First-principles data

- amorphous InGaZnO4 (cooled at 3 K/ps), Zn atom (neighbours O at 1.87, 1.92, 1.98 and 2.04 Å; nearest metal Zn at 3.11 Å), defect-free, quenched sample 5: r2SCAN ΔSCF (remark: not checked against measurements; a learned potential made the glass) core-level Zn 2p binding-energy shift (relative to its element's mean in the defect-free film) -0.59 eV